First-principles data

Formula & Space group & Case & Method & Remark & Result \\
\hline
Mg2CdZnO4 & P3m1 & - & MACE-MPA-0 (machine-learned potential) & without LO-TO splitting & maximum zone-center phonon frequency (no LO-TO splitting) 567 cm^-1 \\
Ge2BiSbS5 & Cm & - & DFT-PBEsol & - & volume 23.1 Å3/atom \\
ordered SrZr$_{0.5}$Ti$_{0.5}$O$_3$ & I4/m & - & DFT-PBEsol & - & volume 12.7 Å3/atom \\
ordered Si$_{0.75}$Ge$_{0.25}$C & P$\bar{4}$3m & - & GFN1-xTB (tight binding) & - & ΔE$_{mix}$ vs. F$\bar{4}$3m SiC and F$\bar{4}$3m GeC -58.33 meV per atom \\
MoAsI & R3m & sheet, 2 layers & DFT (LDA) & doubtful & electron work function 5.44 eV \\
GeBiSbTe4 & - & Sn_Sb in a sheet, substituted fraction x = 1/4 & DFT-PBEsol & doubtful & total magnetization of the cell 0.178 μ_B; largest on-site spin moment 0.012 μ_B \\
CoAl$_6$ & - & (100) film, roughly 9 Å in thickness, a {310} face of the cubic parent, outermost aluminum substituted with iron & DFT-PBE & - & mean nearest-neighbour (NN) spacing 2.473 Å; vertical height h between the lowest and highest atoms 6.314 Å; nearest-neighbour distance from a substitution site to the rest of the slab 2.380 Å \\
w-BN & P63mc & (10-10) surface, 8.8 Å film & PET-MAD-S 1.6 (machine-learned potential) & - & surface energy per unit area 2.17 J m⁻² \\
ordered Hf$_{0.5}$Zr$_{0.5}$S$_2$ & C2/m & sheet, 4-layer & PBE+D3(BJ) & - & mean nearest-neighbour (NN) spacing 2.540 Å; vertical height h between the lowest and highest atoms 20.15 Å; average layer spacing d$_{avg}$ 5.742 Å \\
MgPb (100) & Pmma & 8.0 Å thick & DFT-PBEsol & - & surface energy per unit area 0.49 J m⁻² \\
ordered In$_{0.5}$Al$_{0.5}$As$_{0.5}$Sb$_{0.5}$ & R3m & Sb$_\text{Al}^{0}$, supercell of 28 atoms & DFT-PBEsol & - & average nearest-neighbor outward relaxation at the defect site 0.173 Å; maximum host-atom displacement 0.257 Å \\
nickel disilicide (NiSi$_2$) & Fm$\bar{3}$m & (111) slab, 15.6 Å thick & DFT (LDA) & doubtful: it includes the strain energy of another functional's geometry & surface energy per unit area 1.34 J m⁻² \\
PtNiSi2 & Pmn21 & (100) surface, 5.3 Å film & DFT-PBE & - & mean nearest-neighbour (NN) spacing 2.305 Å; slab thickness between the outermost nuclei 3.393 Å; closest atom–atom distance 2.248 Å \\
D019 Ti$_3$Sn & - & - & DFT-PBE & doubtful: it includes the strain energy of another functional's geometry & formation energy per atom -0.28 eV atom⁻¹ \\
Rb$_2$LiRhCl$_6$ & P$\bar{3}$m1 & - & PBE0@PBE & - & computed band gap 4.11 eV \\
Pb$_6$SSe$_5$ (010) & C2/m & 19.7 Å thick & DFT-PBE & - & EA 4.19 eV \\